Calculated properties

crystal  symmetry  case  method  remark  result
monoclinic Bi2Rh2Sr  P21/m, monoclinic  -  rev-vdW-DF2  -  density of states N(E) averaged over approximately EF ± 0.2 eV 0.640 states/eV per atom
tetragonal MoTa  P4/nmm, tetragonal  (100)-oriented surface, 6.4 Å thick film  DFT-HSE06  doubtful: it includes the strain energy of another functional's geometry  surface energy 3.6 J m⁻²
Bi2Sb2Se3Te3  -  2D sheet  DFT-r2SCAN  -  E_vac − E_VBM 5.5 eV
In5Ga2As7  Cm  Zn substituting for In (site 4 of 5), 1 in 15  vdW-DF3-opt2  -  calculated highest occupied to lowest unoccupied eigenvalue gap 0.000 eV
pseudobrookite TiSc2O5  -  (010)-oriented surface, 10.2 Å thick film  DFT-HSE06  -  surface energy 1.2 J m⁻²
tetragonal AlPd5Hf  P4/mmm, tetragonal  Ti on the Hf site, 25% Ti doping  DFT-r2SCAN  -  unit-cell parameter a 3.995 angstrom; unit-cell parameter c 6.906 angstrom; mean distance between the dopant and its 12 nearest neighbours 2.780 angstrom; volumetric strain based on volume per atom -0.920 %
rhombohedral Zr3N2  R-3c, rhombohedral  -  DFT-PBEsol  -  cell volume per atom 14 A^3/atom
VIr3In2  P4/mmm  (110) surface, 6.2 Å film  DFT-PBEsol  -  density of states N(E) averaged over approximately EF ± 0.2 eV 0.989 states/eV per atom